| Formula | Space group | Case | Theory | Remark | Result |
|---|---|---|---|---|---|
| V_O with added H near the a-HfO<sub>2</sub>/a-In<sub>2</sub>O<sub>3</sub> interface | - | depth in a-In<sub>2</sub>O<sub>3</sub> = 6.5 Å, relative to interface 1 | DFT-r2SCAN | one site in one model; not checked against measurements | binding energy with respect to atomic H (positive = exothermic binding), q = +1 → +1 2.91 eV |
| Si-terminated bare CoSi<sub>2</sub>(111) surface (outermost trilayer Si-Co-Si) | - | surface Co atom (bonded to 7 Si, and to S of the adsorbate; 0.3 Å below the adsorbate-free surface's top heavy atom) beside intact adsorbed H2S, surface coverage 0.91 nm⁻² | PBEsol ΔSCF on r2SCAN+rVV10 geometries | its lab check passed, but had no case like this; its calibration, in a metal, may not carry over; at best metastable, as a reacted form is lower | Co 2p3/2 binding energy (referenced to the Fermi level, calibrated to one measured line) 778.45 eV |
| clean Si(001)-2×1 with a single C atom at the nearest non-bonded equivalent surface site | - | reaction Si2H6(g) → Si2H5* + H* (dissociative adsorption) at the two atoms of one dimer (bare Si and bare Si), 2.36 nm² slab cell | rev-vdW-DF2//r2SCAN+rVV10 | not checked against measurements | ΔE<sub>ads</sub> before reaction (negative if bound) -0.58 eV; reaction energy relative to the separated reactants -2.28 eV |
| monoclinic HfO<sub>2</sub> | P2<sub>1</sub>/c, monoclinic | Hf-site Ni, charge +2, spin 1, about C1 symmetry, nucleus: O with 3 Hf at 2.06 to 2.12 Å, 4.67 Å from the atom with the most spin | DFT-HSE06 | a lower, rearranged state exists | smallest-magnitude principal value of the ¹⁷O hyperfine tensor 0.86 MHz; intermediate-magnitude principal value of the ¹⁷O hyperfine tensor 1.10 MHz; ¹⁷O HFC principal value A<sub>ii</sub> (greatest in magnitude) -22.2 MHz; core-polarization contribution to the ¹⁷O isotropic hyperfine coupling constant 6.51 MHz |
| a 4-atom Ag cluster on bare TiN(111), ending in Ti | - | lowest form found, unreacted with the surface | DFT-PBEsol | the same calculation in r2SCAN+rVV10 missed its lab check; a larger cell may hold a lower, longer shape; the slab's magnetism may be an artefact | binding energy per atom relative to isolated adatoms (positive = bound) 0.13 eV; E<sub>detach</sub> (one atom to an isolated adatom) 0.18 eV; per-atom energy with the bulk metal as zero -0.32 eV; E<sub>b</sub> = (E<sub>slab</sub> + n E<sub>atom</sub> − E<sub>cluster</sub>/slab)/n 3.40 eV; energy required to break up into separate 2- and 2-atom clusters on the surface 0.25 eV |
| bare (110) face of tungsten | - | inhibitor layer of benzenethiol (bound by PhSH → C6H5* + S* + ½ H2), lateral cell area: 1.48 nm² | rev-vdW-DF2//r2SCAN+rVV10 | r2SCAN+rVV10 missed its lab check on layers' densities and losses; the first product reacted further; this form may be reached only by further steps | ΔE per molecule added, θ = 0 → 0.7 nm⁻² -5.36 eV; ΔE per molecule added, θ = 0.7 → 1.3 nm⁻² -5.47 eV; ΔE per molecule added, θ = 1.3 → 2 nm⁻² -4.55 eV; ΔE per molecule added, θ = 2 → 2.7 nm⁻² -2.56 eV |
| the reaction O2* → 2 O* on Ru(0001) precovered with 11.8 O per nm² | - | 1.02 nm² cell | rev-vdW-DF2 | this method missed its lab check on clean surfaces' barriers; any barrier to entering the layer is left out | transition-state energy relative to the gas-phase reactant -0.91 eV |
| isolated Rh adatom on Rh(111) biaxially compressed by 1.5% | - | - | transition-state theory on r2SCAN+rVV10 with PBEsol's prefactor | not checked against measurements; the slab's magnetism may be an artefact; only a scale, as the barrier is under 3 kT | hopping rate per path in the easiest direction at 250 °C 1.6e+11 s⁻¹; hopping rate per path in the easiest direction at 400 °C 2.8e+11 s⁻¹ |